Task: estimate the DFT-PBEsol result for the V_Ni⁰ defect (3-fold site) in Ni20B6Sn3 (Fm-3m, no. 225) (29-site supercell, all Δμ = 0 relative to the elemental phases).
Answer: energy of formation 1.59 eV

Task: estimate the DFT-PBE result for titanium monoselenide (Pnma, no. 62) (remark: doubtful: the cells may differ in a second way, such as a distortion that only some of them made, so their differences needn't come from the stated change).
Answer: density of states N(E) averaged over approximately EF ± 0.2 eV 0.541 states/eV per atom